First-principles data

HfSi (space group Pnma), Cᵢ center / DFT-PBEsol (remark: not checked against measurements) / formation energy relative to that of C's most stable site (extreme Hf-rich limit, where a native defect costs no energy) 2.08 eV / formation energy relative to that of C's most stable site (extreme Si-rich limit, where a native defect costs no energy) 0.00 eV / formation energy relative to that of C's most stable site (chemical potentials midway between their two extremes) 0.18 eV